DFT results

When ZrO2 (Pca2₁) doped with Ge at 6.25% of the cation sublattice (biaxially strained (+2%) (001) film, single Zr30Ge2O64 SQS, coherent polarization reversal through the tetragonal structure) is calculated with r²SCAN+rVV10, the cell volume per cation at the saddle point is 34.93 Å^3 and the theoretical bandgap (at the transition state) is 4.38 eV.
When Cl randomly substituted for C in C1 Ti1 in Fm-3m, No. 225 (C-site fraction 6%, overall site fraction 2.9/100) is calculated with PBEsol, the ρ_calc is 4.98 g cm⁻³ and the volumetric strain with respect to the ideal crystal with an equal number of sites (error bar of at least 0.5 percentage points) is 3.0 %.
When a Zn atom (neighbours O at 1.90, 1.90 and 1.92 Å; H at 1.71 Å; nearest metal Ga at 3.12 Å; 1.71 Å from the defect) at interstitial H (charge 0; as H on metal; nearest metals Zn at 1.7 Å, Zn at 2.0 Å, Ga at 2.7 Å, Zn at 2.9 Å and In at 3.2 Å) in amorphous form of InGaZnO4 is calculated with LAK on r²SCAN geometries (remark: a learned potential made the glass; the isotropic part lacks core polarization; this form is never the stable one in HSE06), the A_iso(⁶⁷Zn) is -46.6 MHz, the zinc-67 principal hyperfine parameter A of smallest magnitude is -25.0 MHz, the ⁶⁷Zn hyperfine principal value (intermediate in magnitude) is -50.6 MHz and the zinc-67 principal hyperfine parameter A of largest magnitude is -64.2 MHz.
When AlN in the flat-layer P6_3/mmc-type hexagonal structure (planarity imposed), with Mg on 25% and Ta on 12.5% of cation sites (zero stress, one Al30Mg12Ta6N48 special quasirandom structure (SQS)) is calculated with r2SCAN (remark: the same calculation in HSE06 missed its lab check), the theoretical bandgap (counting any defect levels) is 1.30 eV.